Task: estimate the DFT (LDA) result for Nb₁₀CoRh (space group #12) (remark: doubtful: it includes the strain energy of another functional's geometry).
Answer: energy of mixing from Nb5Rh and Nb5Co in the Cmmm structure 3.349 meV/atom